Computed values

Compound	Space group	Functional	Remark	Result
orthorhombic Y6Pd5Zn	Cmmm	r²SCAN	-	bare intraband plasma frequency ħω_p 4.98 eV; minimum Drude plasma frequency over polarization directions 4.80 eV; lowest bulk plasmon energy 11.25 eV; negative of the ratio of the real to the imaginary part of the permittivity at 633 nm 0.54; solar absorptance αs (opaque) 39 %; visible light transmission (VLT) through a 10 nm film 50 %
Ag2ZrAl	P4mm	r²SCAN	metallic, and in good metals electrons carry most of the heat	Pugh's ratio B/G 3.22; vl 4.46 km s⁻¹; vt 2.09 km s⁻¹; average speed of sound 2.35 km s⁻¹; Debye temperature (ΘD) 267 K; theoretical minimum κL 0.70 W/(m K)
tetragonal neptunium(IV) chloride	I4_1/amd	r2SCAN+rVV10	-	ab-plane effective electron mass 6.2 m_e; electron effective mass along the c axis 40 m_e
tetragonal CaAg2BiSb	P4/nmm	r2SCAN+rVV10	-	bare intraband plasma frequency ħω_p 4.46 eV; minimum Drude plasma frequency over polarization directions 1.06 eV; lowest bulk plasmon energy 11.86 eV; solar absorptance αs (opaque) 47 %; visible light transmission (VLT) through a 10 nm film 26 %; hyperbolic bandwidth 0.60 eV
atacamite dicopper chloride trihydroxide	-	r²SCAN	-	me* along a 2.3 m_e; electron effective mass along the c axis 10 m_e; effective mass of electrons along the crystallographic b axis 37 m_e
LaNiGeSi	Cmcm	r²SCAN	-	C44 80.3 GPa; C55 58.8 GPa; C66 74.9 GPa
monoclinic RaSr5O6	C2/m	r²SCAN	-	effective electron mass m*e (∥ [101]) 0.46 m_e; effective mass of electrons along the crystallographic b axis 0.48 m_e; effective electron mass m*e (∥ [10−1]) 0.68 m_e
hexagonal Mg2PtGa3	P6_3/mmc	r²SCAN	-	volume per atom 17 Å³ per atom
triclinic Ba3SrCa2W2O12	P1	r2SCAN shifted to the HSE06 gap	-	refractive index extrapolated to infinite wavelength 2.04; clamped-ion dielectric permittivity ε(∞) 4.16; refractive index at 589 nm 2.09; optical birefringence (λ → ∞) 0.009; Δn(589 nm) 0.009; Abbe value 28
orthorhombic CuPdO2	Pmmm	r²SCAN	-	enthalpy of formation -0.7 eV atom⁻¹
SrAuSbTe3	P21/m	r2SCAN+rVV10	-	effective mass of electrons along the crystallographic b axis 0.12 m_e; mn* at 4° to the bc-plane normal 0.44 m_e; electron effective mass at 4° from the c axis 2.5 m_e
tetragonal In5I4Cl	I4	r2SCAN+rVV10	-	average partial charge on indium by Bader partitioning 0.64 e; average partial charge on iodine by Bader partitioning -0.61 e; average partial charge on chlorine by Bader partitioning -0.76 e
Cu2MnGe	P4/mmm	r²SCAN	-	interband part of Im ε(ω) at a photon energy of 0.5 eV 41; interband part of Im ε(ω) at a photon energy of 0.75 eV 45; interband part of Im ε(ω) at a photon energy of 1 eV 61; interband part of Im ε(ω) at a photon energy of 1.25 eV 38; interband part of Im ε(ω) at a photon energy of 1.5 eV 28; interband part of Im ε(ω) at a photon energy of 2 eV 22
YAu2GaAl	P4/nmm	r²SCAN	-	aluminum electric field gradient (Vzz) -0.30 ×10²¹ V/m²; asymmetry parameter of the electric field gradient at Al 0.00; magnitude of CQ(Al) 1.07 MHz; highest Al NQR frequency 0.322 MHz
Y5Rh2Au	I4/mcm	r²SCAN	-	electronic density of states at the Fermi level N(EF) 0.60 per eV per atom
tetragonal LaPdBi2	I4/mmm	r2SCAN+rVV10	-	electronic density of states at the Fermi level N(EF) 0.58 per eV per atom